Calculated properties

| compound | system | functional | R(Nb-O_LG) in the reactant, LG = leaving group [Å] | summed Wiberg-Mayer bond order to the departing ligand | relaxed force constant of the cleaved bond, before cleavage [N/m] | Bader charge of the leaving ligand in the reactant [e] | unrelaxed electronic dissociation energy [kJ/mol] |
|---|---|---|---|---|---|---|---|
| the gas-phase reaction NbO(OMe)3 → NbO(OMe)2 + OMe | - | PBE0-D3(BJ) | 1.890 | 0.91 | 382 | -0.58 | 466 |
| gas-phase reaction NbF5(thf) → NbF5 + THF | thf: tetrahydrofuran | PBE0-D3(BJ) | 2.213 | 0.31 | 113 | 0.12 | 152 |